Calculated properties

## β-trisilicon tetranitride, native Si interstitial, most stable geometry for each charge state
DD-r²SCAN results
remark: not checked against measurements
V_rel (q = +1, EF = VBM): 4.4 Å³
V_rel (q = +1, EF = CBM): 6.7 Å³

## HfZrO4 [Pc], Mg on Hf's site next to interstitial H, an ordered alloy, in its lowest form at each charge
r2SCAN results
remark: the pair may not be bound; not checked against measurements
V_rel (q = -3, EF = VBM): 6.4 Å³
V_rel (q = -3, EF = CBM): 0.1 Å³
strain derivative of the defect formation energy, dE_f/dε, for biaxial tension in the (001) plane, q = -3, EF at the VBM: -37 meV/%
formation energy change per unit tensile strain under [100] uniaxial stress, q = -3, EF at the valence band maximum: 67 meV/%

## aluminium nitride, Zr interstitial, lowest-energy structure on the migration pathway
r2SCAN results
remark: not checked against measurements
V_rel (q = +2, EF = VBM): 24.0 Å³
V_rel (q = +2, EF = CBM): 37.5 Å³

## 3C-SiC [F-43m], N on C's site next to a vacancy of C, in its lowest form at each charge
DD-r²SCAN results
remark: not checked against measurements
relaxation volume in charge state 0: -2.6 Å³
minimum dE_f/dε over defect orientations for biaxial tensile strain in the (001) plane, charge state 0: 27 meV/%
max. slope of formation energy vs. (001) biaxial tensile strain across orientational variants of the defect, charge 0: 64 meV/%
strain sensitivity of the defect formation energy under [110] uniaxial tensile stress, signed minimum over orientations (q = 0): -108 meV/%
rate of change of the formation energy with uniaxial-stress tensile strain along [110], q = 0, highest value over orientations: 175 meV/%

## C54 TiSi2 [Fddd], Mo on Ti's site
PBEsol results
remark: not checked against measurements
V_rel: -2.6 Å³
dE_f/dε for biaxial strain in the (001) plane, tension positive: 40 meV/%
strain coefficient of the formation energy for uniaxial stress along [100], tension positive: 17 meV/%

## tetragonal hafnium(IV) silicate [No. 141], B replacing Si, most stable geometry for each charge state
HSEsol results
remark: not checked against measurements
V_rel (q = -1, EF = VBM): -6.4 Å³
V_rel (q = -1, EF = CBM): -10.0 Å³
strain derivative of the defect formation energy, dE_f/dε, for biaxial tension in the (001) plane, q = -1, EF at the VBM: 91 meV/%
formation energy change per unit tensile strain under [100] uniaxial stress, q = -1, EF at the valence band maximum: 43 meV/%

## magnesium monoxide, N replacing O, most stable geometry for each charge state
r2SCAN results
remark: not checked against measurements
V_rel (q = +1, EF = VBM): 4.2 Å³
V_rel (q = +1, EF = CBM): 14.0 Å³

## elemental silicon, substitutional In atom adjacent to a substitutional C atom, most stable geometry for each charge state
DD-r²SCAN results
V_rel (q = -1, EF = VBM): -12.6 Å³
V_rel (q = -1, EF = CBM): -9.9 Å³
strain derivative of the defect formation energy, dE_f/dε, for biaxial tension in the (001) plane, q = -1, EF at the VBM: 99 meV/%
dE_f/dε for uniaxial stress ∥ [110] (ε > 0 in tension, q = -1, EF = E_VBM, min. over orientations): 37 meV/%
upper limit over orientations of the formation energy vs. tensile strain slope, uniaxial stress along [110], charge -1, Fermi energy at the valence band edge: 55 meV/%

## Rh [Fm-3m], Cu on Rh's site
PBEsol results
remark: this method missed its lab check
V_rel: -1.5 Å³
dE_f/dε for biaxial strain in the (111) plane, tension positive: 40 meV/%
strain coefficient of the formation energy for uniaxial stress along [100], tension positive: 11 meV/%

## hexagonal Zr4Al3 [No. 191], Zr monovacancy, Zr sublattice, 2d sites
r2SCAN results
point-defect relaxation volume from a 189-site supercell calculation: -3.6 Å³
d_min(vacancy–Zr): 3.13 Å

## monoclinic hafnium(IV) oxide, Re replacing Hf, most stable geometry for each charge state
r2SCAN results
remark: not checked against measurements
relaxation volume in charge state 0: 0.2 Å³

## cubic diindium trioxide, Sc replacing In, most stable geometry for each charge state
HSE06 results
remark: not checked against measurements
relaxation volume in charge state 0: -2.7 Å³
minimum dE_f/dε over defect orientations for biaxial tensile strain in the (001) plane, charge state 0: 26 meV/%
max. slope of formation energy vs. (001) biaxial tensile strain across orientational variants of the defect, charge 0: 33 meV/%
strain sensitivity of the defect formation energy under [110] uniaxial tensile stress, signed minimum over orientations (q = 0): 9 meV/%
rate of change of the formation energy with uniaxial-stress tensile strain along [110], q = 0, highest value over orientations: 12 meV/%